Computed values

Crystal; Space group; Functional; Computed band gap Eg [eV]
CdHgZn2Te4; Pm; r2SCANh; 1.33